Computed values

| compound | system | method | Rh-C distance in the transition state (breaking bond) [Å] | magnitude of the transition state's imaginary frequency (rigid slab) [cm-1] | net Bader charge on the adsorbate in the transition state [e] | zero-point correction to the forward barrier [eV] |
|---|---|---|---|---|---|---|
| the reaction Rh(CO)* → Rh* + CO* on Si-terminated MnP-type RhSi(011) (axes b < a < c) precovered with 2.5 Cl per nm² | 1.58 nm² cell | rev-vdW-DF2 | 2.66 | 33 | -0.56 | -0.02 |